Computed values

DFT-LDA gives cubic Mo₃Al₂C (space group P4₁32) a net magnetization of 0.00 Bohr magnetons per atom. r²SCAN+rVV10 predicts that hexagonal Sr₂Mg₃Al (space group P6₃/mmc) has a G of 22 GPa and a Young's modulus of elasticity of 53 GPa. r2SCAN meta-GGA predicts that the (010) surface of BaNiSi2 (space group Cmcm) (no spin) has a workfunction of 1.52 eV. r2SCAN meta-GGA gives a dilute Si dopant in hexagonal Co₃Ga (space group P6₃/mmc) a ΔH_sol(Si) of -0.94 eV, a dissolution energy of silicon at saturation of 0.02 eV and a Si solute misfit volume ΔV of -2.1 Å³. r2SCAN meta-GGA predicts that orthorhombic Y₄Ge₅Si₂ (space group C222₁) has a net magnetization of 0.00 Bohr magnetons per atom. r²SCAN+rVV10 gives the (101) surface of Ag2Se (space group P212121) a specific surface energy of 0.58 J/m². r²SCAN+rVV10 gives high-temperature germanium(IV) selenide a theoretical density of 4.34 g/cc, a decomposition energy (negative if stable) of 9 meV atom⁻¹ and an E_coh of 3.45 eV per atom. When it is measured, the density is 4.39 g/cm³ (layered, α-GeS2 type). When GeSe2 (phase not stated) is measured, the cohesive energy is 3.14 eV per atom (heats of formation). HSE06 hybrid DFT gives orthorhombic BaCuBr₃ (space group Pnma) a calculated minimum direct band gap of 3.59 eV.